the reaction CH2C(C)O* → CH2CO* + C* on Ru(10-15) by harmonic transition-state theory on rev-vdW-DF2 (remark: this method missed its lab check on barriers) → log10 of the rate constant of the forward reaction in s⁻¹ at 200 °C -1.5, log10 of the rate constant of the forward reaction in s⁻¹ at 300 °C 1.2, log10 of the rate constant of the forward reaction in s⁻¹ at 400 °C 3.1, log10 of the backward rate constant in site⁻¹ s⁻¹ at 300 °C and unit coverages 5.4
IGZO [P2/m, #10], chromium substituting for gallium, Ga and Zn ordered in rows, charge +1, spin 1, about Cs symmetry, nucleus: Cr with 5 O at 1.75 to 2.09 Å, part of the defect and with the most spin by r²SCAN on HSE06 geometries (remark: transition-metal guests' couplings missed their lab check; the orbital term is left out, and may be large; in a test radical the isotropic part was over 25% off the all-electron value) → anisotropic hyperfine constant b of ⁵³Cr (A∥ = a + 2b) -11.0 MHz
SiO2 (amorphous, F coverage 4.1 nm⁻²), etch step (*O)2SiF2 + HF(g) + HF(g) → (*O)SiF3 + *OH + HF(g) (HF breaking the Si-O back bond, with a second HF as the proton's relay), at the Si atom initially bonded to two F (1.56, 1.58 Å) and two O (1.60, 1.61 Å), 1.61 Å bond cleaved, 1.45 nm² surface cell by r²SCAN+rVV10 (remark: this method missed its lab check on barriers; one patch of a glass that a learned potential made; one site of one small amorphous model; the surface is metastable, as it has a lower form) → transition state energy ETS referenced to the free reactants -0.14 eV, reverse activation energy relative to the adsorbed products 0.76 eV
overall reaction Mo(C6H6)2(g) + 3 (CH3)3CNH2(g) → Mo(s) + 3 CH3CN(g) + 9 C2H4(g) by r²SCAN+rVV10//rev-vdW-DF2 (remark: this method missed its lab check, putting depositions too far uphill) → ΔEel for the reaction 10.23 eV, reaction free energy ΔG(T = 200 °C, pi = 1 bar for each gas) 2.71 eV, reaction free energy ΔG(T = 300 °C, pi = 1 bar for each gas) 1.32 eV, reaction free energy ΔG(T = 400 °C, pi = 1 bar for each gas) -0.06 eV